DFT results

Formula, Symmetry, System, Method, Remark, Result
MnPt2Zn2Al2, R-3m, (01-15) surface, r2SCAN, "on (01−15), nearest to Pt", r2SCAN H₂(g) dissociative chemisorption barrier 0.09 eV
Ir₄Be₃Zn₂, "I4/mmm, No. 139", (001) surface plane, r2SCAN, "on (001), next to Zn", r2SCAN H₂(g) dissociative chemisorption barrier 1.2 eV; DFT-r2SCAN transition-state energy for bond cleavage in H₂ 1.20 eV; r2SCAN dissociative adsorption energy of H₂ (adjacent fragments) 0.68 eV
BaMnO2, P3121, (01-12) surface, r2SCAN, "on (01−12), next to Ba and Mn", r2SCAN H₂(g) dissociative chemisorption barrier 0.84 eV
Y₂MgNSe₂F, "P1̄, No. 2", (1̄22) surface plane, r2SCAN, "on (−122), next to N and Y", r2SCAN H₂(g) dissociative chemisorption barrier 0.19 eV; kinetic barrier to dissociation of surface-bound H₂ with the r2SCAN meta-GGA 0.36 eV; DFT-r2SCAN transition-state energy for bond cleavage in H₂ 0.19 eV; r2SCAN dissociative adsorption energy of H₂ (adjacent fragments) -0.29 eV
Zr4Hg2C3, P-3m1, (0001) surface, r2SCAN, "on (0001), next to Hg", r2SCAN H₂(g) dissociative chemisorption barrier 0.99 eV; DFT-r2SCAN transition-state energy for bond cleavage in H₂ 0.99 eV; r2SCAN dissociative adsorption energy of H₂ (adjacent fragments) 0.52 eV
rock-salt HfN, Fm-3m, (100) surface, r2SCAN, "on (100), next to Hf", r2SCAN H₂(g) dissociative chemisorption barrier 0.13 eV; kinetic barrier to dissociation of surface-bound H₂ with the r2SCAN meta-GGA 0.27 eV; DFT-r2SCAN transition-state energy for bond cleavage in H₂ 0.13 eV; r2SCAN dissociative adsorption energy of H₂ (adjacent fragments) -0.82 eV
LiPdCuSn, F-43m, (110) surface, r2SCAN, "on (110), next to Cu and Pd", r2SCAN H₂(g) dissociative chemisorption barrier 0.34 eV; kinetic barrier to dissociation of surface-bound H₂ with the r2SCAN meta-GGA 0.40 eV; DFT-r2SCAN transition-state energy for bond cleavage in H₂ 0.34 eV; r2SCAN dissociative adsorption energy of H₂ (adjacent fragments) 0.03 eV
Heusler MgPd₂Sb, -, (110) surface plane, r2SCAN, "on (110), nearest to Pd", r2SCAN H₂(g) dissociative chemisorption barrier 0.38 eV; DFT-r2SCAN transition-state energy for bond cleavage in H₂ 0.38 eV; r2SCAN dissociative adsorption energy of H₂ (adjacent fragments) 0.15 eV
Al3C, R-3m, (10-14) surface, r2SCAN, "on (10−14), nearest to Al", r2SCAN H₂(g) dissociative chemisorption barrier 0.58 eV; DFT-r2SCAN transition-state energy for bond cleavage in H₂ 0.58 eV
Li₄MgO₃, "P2/c, No. 13", (112) surface plane, r2SCAN, "on (112), next to Li and O", r2SCAN H₂(g) dissociative chemisorption barrier 0.23 eV; kinetic barrier to dissociation of surface-bound H₂ with the r2SCAN meta-GGA 0.31 eV; DFT-r2SCAN transition-state energy for bond cleavage in H₂ 0.23 eV
Mg8TiHg7, I4/mmm, (111) surface, r2SCAN, "on (111), with the saddle 0.16 eV below the gas", r2SCAN H₂(g) dissociative chemisorption barrier 0 eV
InAlBi₂, "I4̄2d, No. 122", (102) surface plane, r2SCAN, "on (102), next to Al and Bi", r2SCAN H₂(g) dissociative chemisorption barrier 0.91 eV; r2SCAN dissociative adsorption energy of H₂ (adjacent fragments) 0.25 eV; DFT-r2SCAN transition-state energy for bond cleavage in H₂ 0.91 eV
Sc₃GeS₂, "I4/mmm, No. 139", (001) surface plane, r2SCAN, "on (001), next to Sc", r2SCAN H₂(g) dissociative chemisorption barrier 1.56 eV; kinetic barrier to dissociation of surface-bound H₂ with the r2SCAN meta-GGA 1.68 eV; DFT-r2SCAN transition-state energy for bond cleavage in H₂ 1.56 eV; r2SCAN dissociative adsorption energy of H₂ (adjacent fragments) 1.25 eV
MgTiV4O9, P-3, (-1012) surface, r2SCAN, "on (−1012), next to O and V", r2SCAN H₂(g) dissociative chemisorption barrier 0.36 eV; kinetic barrier to dissociation of surface-bound H₂ with the r2SCAN meta-GGA 0.64 eV; DFT-r2SCAN transition-state energy for bond cleavage in H₂ 0.36 eV; r2SCAN dissociative adsorption energy of H₂ (adjacent fragments) 0.10 eV
Zr₅Hg₄C₂N₂, "P3̄m1, No. 164", (0001) surface plane, r2SCAN, "on (0001), next to Hg", r2SCAN H₂(g) dissociative chemisorption barrier 1.59 eV; DFT-r2SCAN transition-state energy for bond cleavage in H₂ 1.59 eV; r2SCAN dissociative adsorption energy of H₂ (adjacent fragments) 1.16 eV
Nb5SbSe3, Cm, (10-1) surface, r2SCAN, "on the second side of (10−1), next to Nb", r2SCAN H₂(g) dissociative chemisorption barrier 0.06 eV; kinetic barrier to dissociation of surface-bound H₂ with the r2SCAN meta-GGA 0.42 eV; DFT-r2SCAN transition-state energy for bond cleavage in H₂ 0.06 eV; r2SCAN dissociative adsorption energy of H₂ (adjacent fragments) 0.04 eV
silver aluminium sulfide (AgAlS₂), "Pna2₁, No. 33", (120) surface plane, r2SCAN, "on (120), next to Al and S", r2SCAN H₂(g) dissociative chemisorption barrier 0.67 eV; kinetic barrier to dissociation of surface-bound H₂ with the r2SCAN meta-GGA 0.76 eV; DFT-r2SCAN transition-state energy for bond cleavage in H₂ 0.67 eV; r2SCAN dissociative adsorption energy of H₂ (adjacent fragments) 0.07 eV
IrInSn, "F4̄3m, No. 216", (110) surface plane, r2SCAN, "on (110), nearest to Ir", r2SCAN H₂(g) dissociative chemisorption barrier 0.05 eV; DFT-r2SCAN transition-state energy for bond cleavage in H₂ 0.05 eV
holmium digallide (HoGa₂), "Imma, No. 74", (103) surface plane, r2SCAN, on (103), r2SCAN H₂(g) dissociative chemisorption barrier 0 eV
NiCu₁₆ZnGe₆, "Pm, No. 6", (001) surface plane, r2SCAN, "on the Cu2ZnGe3 side of (001), nearest to Ni", r2SCAN H₂(g) dissociative chemisorption barrier 0.4 eV
Zr₅Tl₆C₄, "P3̄m1, No. 164", (0001) surface plane, r2SCAN, "on the first side of (0001), nearest to Tl", r2SCAN H₂(g) dissociative chemisorption barrier 1.64 eV; DFT-r2SCAN transition-state energy for bond cleavage in H₂ 1.64 eV; r2SCAN dissociative adsorption energy of H₂ (adjacent fragments) 1.18 eV
La₆SnTe₇, "P2₁, No. 4", (102) surface plane, r2SCAN, "on (102), with the saddle 0.10 eV below the gas", r2SCAN H₂(g) dissociative chemisorption barrier 0 eV
Rh2SnAs, P21, (10-1) surface, r2SCAN, "on (10−1), next to Rh", r2SCAN H₂(g) dissociative chemisorption barrier 0.14 eV; r2SCAN dissociative adsorption energy of H₂ (adjacent fragments) 0.02 eV; DFT-r2SCAN transition-state energy for bond cleavage in H₂ 0.14 eV
Ba₂MoO₄, "I4/mmm, No. 139", (001) surface plane, r2SCAN, "on (001), next to Ba and O", r2SCAN H₂(g) dissociative chemisorption barrier 0.07 eV; kinetic barrier to dissociation of surface-bound H₂ with the r2SCAN meta-GGA 0.17 eV; DFT-r2SCAN transition-state energy for bond cleavage in H₂ 0.07 eV; r2SCAN dissociative adsorption energy of H₂ (adjacent fragments) -0.02 eV
Sr₂LaTaO₆, "P2₁/c, No. 14", (100) surface plane, r2SCAN, "on (100), next to La, O and Sr", r2SCAN H₂(g) dissociative chemisorption barrier 0.01 eV; kinetic barrier to dissociation of surface-bound H₂ with the r2SCAN meta-GGA 0.13 eV; DFT-r2SCAN transition-state energy for bond cleavage in H₂ 0.01 eV
Ru₅Os₃PdPt, "R3m, No. 160", (0001) surface plane, r2SCAN, on the Pd side of (0001), r2SCAN H₂(g) dissociative chemisorption barrier 0 eV
InRh₁₂Sb₁₀Se₁₃, "P3, No. 143", (101̄1) surface plane, "the study of a molecule's splitting in DFT (r2SCAN, on a path from the gas that only a learned potential relaxed)", on the SbSe5 side of (10−11), r2SCAN H₂(g) dissociative chemisorption barrier 0 eV
YMgNiBi₂, "R3m, No. 160", (011̄8) surface plane, r2SCAN, "on the first side of (01−18), with the saddle 0.32 eV below the gas", r2SCAN H₂(g) dissociative chemisorption barrier 0 eV
Fe₄AsP₃, "Pm, No. 6", (011) surface plane, r2SCAN, "on the AsP side of (011), next to Fe", r2SCAN H₂(g) dissociative chemisorption barrier 0.18 eV; kinetic barrier to dissociation of surface-bound H₂ with the r2SCAN meta-GGA 0.34 eV; DFT-r2SCAN transition-state energy for bond cleavage in H₂ 0.18 eV
Hf₄C₃Bi₂, "R3̄m, No. 166", (0001) surface plane, r2SCAN, "on (0001), next to Bi", r2SCAN H₂(g) dissociative chemisorption barrier 3.28 eV; DFT-r2SCAN transition-state energy for bond cleavage in H₂ 3.28 eV; r2SCAN dissociative adsorption energy of H₂ (adjacent fragments) 3.28 eV
Ba₃TiO₅, "P4/ncc, No. 130", (101) surface plane, r2SCAN, "on (101), next to Ba and O", r2SCAN H₂(g) dissociative chemisorption barrier 0.07 eV; kinetic barrier to dissociation of surface-bound H₂ with the r2SCAN meta-GGA 0.19 eV; DFT-r2SCAN transition-state energy for bond cleavage in H₂ 0.07 eV; r2SCAN dissociative adsorption energy of H₂ (adjacent fragments) -0.12 eV
GaSn₂Sb, "I4̄2d, No. 122", (001) surface plane, r2SCAN, "on the GaSb side of (001), nearest to Ga and Sb", r2SCAN H₂(g) dissociative chemisorption barrier 0.91 eV; DFT-r2SCAN transition-state energy for bond cleavage in H₂ 0.91 eV